Computed values

- Cs3BeBr5 in I4/mcm, no. 140: r2SCAN+rVV10 number of electrons in occupied 5p states per Cs atom 6.0, DOS-weighted average of E − E_VBM over occupied Cs 5p states -6.56 eV, number of electrons in occupied 4p states per Br atom 5.6, DOS-weighted average of E − E_VBM over occupied Br 4p states -1.09 eV
- CaFeSi in P4/nmm, no. 129: r2SCAN d_NN(Fe–Si) 2.42 Å, d_NN(Ca–Fe) 3.02 Å
- LaFeCoSi2 in I-4m2, no. 119: r2SCAN Co-site V_zz -2.47 ×10²¹ V/m², η of the EFG at Co 0.00, Co NQCC (absolute value) 25.1 MHz, maximum cobalt nuclear quadrupole resonance (NQR) frequency 5.38 MHz, Si-site V_zz 3.54 ×10²¹ V/m², η of the EFG at Si 0.37
- IrPd5Zn6 in Cmmm, no. 65: r2SCAN Im ε_inter at ħω = 3 eV 10, Im ε_inter at ħω = 5 eV 6.8
- NbPt4Zn3 in P4/mmm, no. 123: r2SCAN incompressibility 206 GPa
- BiInSn2Se5 in Cmc2_1, no. 36: r2SCAN+rVV10 shifted to the HSE06 gap a-axis refractive index at 589 nm 5.59, n_b(589 nm) 4.38, refractive index n_c at 589 nm 5.42
- C8H10CdCl2N4 in Pc, no. 7: r2SCAN+rVV10 Bader volume averaged over Cd sites 18.5 Å3, Bader volume averaged over C sites 9.4 Å3, Bader volume averaged over N sites 12.7 Å3, Bader volume averaged over H sites 6.3 Å3, Bader volume averaged over Cl sites 35.0 Å3
- Ba8Pt4Ag in Cm: r2SCAN calculated band gap 0.00 eV